[r2SCAN+rVV10] OH/H-terminated Si0.5Ge0.5(100) (OH on Si and H on Ge of each dimer, alternating sides along the row), surface O atom (bonded to H and Si, and to B of the adsorbate; level with the adsorbate-free surface's top heavy atom) beside intact adsorbed BCl3, coverage 0.82 per nm² (remark: one random arrangement of the alloy): oxygen–hydrogen bond length = 0.97 Å, oxygen–silicon bond length = 1.79 Å, O(surface)-B(adsorbate) bond distance = 1.54 Å
[r2SCAN+rVV10] hydroxylated α-Al2O3(0001), with 15.3 bridging OH per nm², surface O atom (bonded to H and 2 Al, and to Al of the adsorbate; donating 2 H bonds to O; 0.1 Å above the adsorbate-free surface's top heavy atom) beside intact adsorbed Al(OMe)3, coverage 0.73 per nm²: oxygen–hydrogen bond length = 0.99 Å, minimum O–Al bond length = 1.92 Å, distance from O to its farthest bonded Al neighbor = 2.16 Å, O(surface)-Al(adsorbate) bond distance = 1.83 Å, H···O length of the shortest donated hydrogen bond = 2.00 Å
[r2SCAN+rVV10] bare (010) face of beta-Ga2O3, surface O atom (bonded to H and 2 Ga; level with the adsorbate-free surface's top heavy atom) beside reacted HF (split into F (on Ga) and H (on O)), coverage 0.73 per nm² (remark: the surface is metastable, as it has a lower form; other products may be lower): oxygen–hydrogen bond length = 0.96 Å, minimum O–Ga bond length = 1.88 Å, distance from O to its farthest bonded Ga neighbor = 2.06 Å
[r2SCAN+rVV10] hydroxylated hexagonal La2O3(0001) with a surface OH concentration of 10.0 × 10¹⁴ cm⁻², surface O atom (bonded to H and 3 La; donating an H bond to F; 0.2 Å below the adsorbate-free surface's top heavy atom) beside reacted ClF3 (split into ClF2 (on La) and F (on La)), coverage 0.83 per nm² (remark: one of several forms of this termination; the surface is metastable, as it has a lower form; other products may be lower): oxygen–hydrogen bond length = 0.97 Å, minimum O–La bond length = 2.43 Å, distance from O to its farthest bonded La neighbor = 3.01 Å, hydrogen-bond distance from the donated H to the F acceptor = 1.97 Å
[r2SCAN+rVV10] hydroxyl-terminated wurtzite ZnO(0001) with bridging OH at a surface density of 5.6 nm⁻², surface O atom (bonded to H and 2 Zn; accepting an H bond from O; 0.2 Å above the adsorbate-free surface's top heavy atom) beside intact adsorbed H2O, coverage 0.92 per nm² (remark: the slab has an unscreened polarization field; a bond of the surface opens): oxygen–hydrogen bond length = 0.96 Å, minimum O–Zn bond length = 2.05 Å, distance from O to its farthest bonded Zn neighbor = 2.16 Å, H-bond distance as acceptor, measured to the H on the donor O = 1.66 Å
[r2SCAN+rVV10] hydroxylated anatase TiO2(001) surface (4.7 terminal OH/nm²), surface O atom (bonded to H and 2 Ti, and to Ti of the adsorbate; donating an H bond to O; 1.2 Å below the adsorbate-free surface's top heavy atom) beside the adsorbed product of the step O-H* + Ti(OEt)4 → O-Ti(OEt)3* + EtOH, coverage 0.78 per nm² (remark: the real surface's full reconstruction is left out; the product may have lower forms): oxygen–hydrogen bond length = 0.97 Å, minimum O–Ti bond length = 2.07 Å, distance from O to its farthest bonded Ti neighbor = 2.49 Å, O(surface)-Ti(adsorbate) bond distance = 2.11 Å, hydrogen-bond distance from the donated H to the O acceptor = 2.12 Å
[r2SCAN+rVV10] clean GaAs(110) surface, O atom (bonded to H and C, and to Ga of the surface) of intact adsorbed iPrOH, coverage 0.74 per nm²: oxygen–hydrogen bond length = 0.98 Å, oxygen–carbon bond length = 1.47 Å, O–Ga bond length to the surface = 2.06 Å, height z (z = 0 at the top heavy atom of the adsorbate-free surface) = 1.0 Å
[r2SCAN+rVV10] α-cristobalite SiO2(101) with 4.9 single silanols per nm², surface O atom (bonded to H and Si, and to V of the adsorbate; level with the adsorbate-free surface's top heavy atom) beside the adsorbed product of the step O-VCl3* + H2O + H2O → O-VCl2(OH)* + HCl + H2O (earlier: VCl4 binds at O-H and loses Cl as HCl), coverage 0.61 per nm² (remark: the product may have lower forms): oxygen–hydrogen bond length = 0.97 Å, oxygen–silicon bond length = 1.66 Å, O(surface)-V(adsorbate) bond distance = 2.25 Å
[r2SCAN+rVV10] bare MgO(100), O atom (bonded to H and C, and to Mg of the surface; donating an H bond to O) of intact adsorbed iPrOH, coverage 0.71 per nm²: oxygen–hydrogen bond length = 0.99 Å, oxygen–carbon bond length = 1.44 Å, O–Mg bond length to the surface = 2.18 Å, hydrogen-bond distance from the donated H to the O acceptor = 1.75 Å, height z (z = 0 at the top heavy atom of the adsorbate-free surface) = 2.1 Å
[r2SCAN+rVV10] a-HfO2 (6.7 F/nm²), O atom (bonded to H and C, and to Hf of the surface; donating an H bond to O) of intact adsorbed acetylacetone (enol), coverage 0.84 per nm² (remark: one small patch, and a learned potential made the glass; the surface is metastable, as it has a lower form): oxygen–hydrogen bond length = 1.00 Å, oxygen–carbon bond length = 1.33 Å, O–Hf bond length to the surface = 2.80 Å, hydrogen-bond distance from the donated H to the O acceptor = 1.66 Å, height z (z = 0 at the top heavy atom of the adsorbate-free surface) = -1.6 Å
[r2SCAN+rVV10] amorphous InGaZnO4 with 6.9 OH per nm², surface O atom (bonded to H, Ga and In, and to Ga of the adsorbate; donating an H bond to O; 2.0 Å below the adsorbate-free surface's top heavy atom) beside the adsorbed product of the step O-H* + O-GaMe2* → (O)2GaMe* + CH4 (earlier: GaMe3 binds at O-H and loses Me as CH4), coverage 0.86 per nm² (remark: one small patch, and a learned potential made the glass; the surface is metastable, as it has a lower form; the product may have lower forms): oxygen–hydrogen bond length = 0.99 Å, oxygen–gallium bond length = 2.28 Å, oxygen–indium bond length = 2.31 Å, O(surface)-Ga(adsorbate) bond distance = 1.95 Å, hydrogen-bond distance from the donated H to the O acceptor = 1.72 Å